Hf5Se9Te (P3m1), +2% biaxial strain in the (0001) plane
functional: r2SCAN+D3(BJ)
strain perpendicular to the (0001) plane: -0.944 %

C$_{2}$H$_{4}$N$_{2}$Se$_{2}$ (P2$_{1}$/c), at p = 2 GPa
functional: HSE06+D3
distance from hydrogen to the furthest atom in its first coordination sphere: 1.086 angstrom
ΔV/V$_{0}$: -13.20 %